{"formula": "A15 Ta₃Au", "xc": "HSE12", "density of electronic states g(E) within roughly 0.2 eV on either side of the Fermi level [states/eV per atom]": 0.883}
{"formula": "BaCu₃B₂", "sg": "P6/mmm", "xc": "r²SCAN", "density of electronic states g(E) within roughly 0.2 eV on either side of the Fermi level [states/eV per atom]": 0.375, "unscreened plasma energy averaged over polarisation directions [eV]": 4.635, "ħω_p,ab [eV]": 4.574, "ħω_p,c [eV]": 4.754, "product of resistivity and electron mean free path, averaged over directions [10⁻¹⁶ Ω m²]": 13.50, "resistivity–mean free path product in the basal plane [10⁻¹⁶ Ω m²]": 14.17}
{"formula": "YLu₃S₈", "sg": "P1", "xc": "HSE06", "calculated E_gap [eV]": 2.88}
{"formula": "ScTiAl₆", "sg": "Fm3̄m", "xc": "r²SCAN", "volumetric mass density [g/cm^3]": 3.260, "mean distance to the closest neighbouring atom [Å]": 2.841, "a-axis length [Å]": 8.036, "mean interatomic distance between titanium and its 12 nearest neighbouring atoms [Å]": 2.841, "mean interatomic distance between scandium and its 12 nearest neighbouring atoms [Å]": 2.841}
{"formula": "Sc2InC", "sg": "R3m", "xc": "PET-OMAD-S (machine-learned potential)", "E_form [eV/atom]": -0.59}
{"formula": "InScAl3N5", "sg": "R3m", "case": "+2.4% uniaxial strain along [0001], other dimensions held", "xc": "PBEsol", "ε_s": 11.1}
{"formula": "Ag₃GeS₄", "sg": "I4̄2m", "xc": "MACE-MPA-0 (machine-learned potential)", "single-crystal elastic constant C44 [GPa]": 19.06, "Hill-averaged Poisson ratio": 0.381, "polycrystalline longitudinal elastic wave velocity v_l [km/s]": 3.696, "speed of sound (shear waves, polycrystal) [km/s]": 1.621, "Debye temperature from elastic wave velocities [K]": 191.6}
{"formula": "Ti₂NbNi", "sg": "P4/mmm", "xc": "HISS", "remark": "doubtful: it relaxed to a cell whose proportions differ from the given one's by over 8%", "density of electronic states g(E) within roughly 0.2 eV on either side of the Fermi level [states/eV per atom]": 0.806, "mean carrier speed at the Fermi energy [10⁵ m/s]": 3.993}
{"formula": "Al₃InN₄", "sg": "P4̄3m", "xc": "evGW0@r2SCAN", "calculated E_gap [eV]": 4.26}
{"formula": "Sc₂HfCu₂", "sg": "P3̄m1", "xc": "PBEsol", "volume [Å3/atom]": 18.8}
{"formula": "YAlCO", "sg": "R3̄m", "xc": "HSE06", "wavenumber of the lowest-lying optical phonon at the Brillouin zone centre (negative if imaginary) [cm-1]": 110.6}
{"formula": "Na₂TeBr₄I₂", "sg": "I4/m", "xc": "MACE-MPA-0 (machine-learned potential)", "volume [Å3/atom]": 40.7}
{"formula": "La₆InAgZn₄", "sg": "I4/mmm", "case": "at the lattice parameters of Y₆InAgZn₄", "xc": "r²SCAN", "density of electronic states g(E) within roughly 0.4 eV on either side of the Fermi level [states/eV per atom]": 0.803}
{"formula": "Li₂RaSiS₄", "sg": "I4̄2m", "xc": "r2SCAN+D4", "ε_s": 8.5}
{"formula": "Al₂BP₃", "sg": "I4̄m2", "xc": "TM", "volume [Å3/atom]": 17.1}
{"formula": "Zr₂RhAu", "sg": "P4/mmm", "xc": "PET-MAD-S 1.6 (machine-learned potential)", "remark": "doubtful: it relaxed to a cell whose proportions differ from the given one's by over 8%", "single-crystal elastic constant C11 [GPa]": 158.7, "single-crystal elastic constant C12 [GPa]": 96.77, "single-crystal elastic constant C13 [GPa]": 134.9, "single-crystal elastic constant C33 [GPa]": 178.1, "single-crystal elastic constant C44 [GPa]": 39.22}